Calculated properties

Calculations on the (110) surface of Sc8AgGa2 (C2/m) (8.9 Å film) with LDA yield a work function of 3.35 eV.
With mBEEF, we obtain for a KRuO3(10-11) slab (R-3m) (t_film = 17.9 Å) a work function of 3.55 eV.
With HSE06, we obtain for a NbPd7(100) slab (I4/mmm) (t_film = 9.8 Å) a work function of 4.73 eV.
Calculations on a RhZn2Al6(10-10) slab (P-62m) (t_film = 18.4 Å) with LDA yield a work function of 4.33 eV.
With r2SCAN+SOC, we obtain for a ZrNbGa(100) slab (I4/mmm) (t_film = 5.7 Å) a work function of 3.68 eV.
Calculations on the (010) surface of La3PtCu (C2/m) (6.1 Å film) with PBEsol yield a work function of 2.94 eV.
With r2SCAN+D3(BJ), we obtain for a 2D form of HfTaSSe3 (Pm) (N = 2 layers) (remark: doubtful) a work function of 5.02 eV.
With HSE12s, we obtain for an Y5SnS4(001) slab (I4/m) (t_film = 11.2 Å) a work function of 2.85 eV.
Calculations on the (001) surface of V2MnPd8 (C2/m) (11.7 Å film) with HSE06 (remark: doubtful: the cells may be in different spin or electronic states, so their differences needn't come from the stated change) yield a work function of 4.33 eV.
With LDA, we obtain for a BaAu2SnSb(100) slab (I-4m2) (t_film = 7.1 Å) a work function of 3.83 eV.
With HSE06+D3(BJ), we obtain for a 2D form of HfTaSe (P4/nmm) (N = 2 layers) a work function of 4.01 eV.
Calculations on the (0001) surface of CoPt2Al4 (R-3m) (13.5 Å film) with LDA (remark: doubtful) yield a work function of 4.41 eV.
With r2SCAN, we obtain for a Cr3N(11-20) slab (P6322) (t_film = 11.5 Å) a work function of 3.64 eV.
Calculations on the (101) surface of MoNi4 (I4/m) (6.0 Å film) with HSE06 yield a work function of 4.72 eV.
Calculations on a (0001) film of TiZn3 (about 8 Å thick, with Cd for the outermost Zn) with HSE06 (remark: doubtful) yield a work function of 4.08 eV.
Calculations on the (110) surface of In2PAs (P4/mmm) (13.9 Å film) with HSE06 yield a work function of 4.78 eV.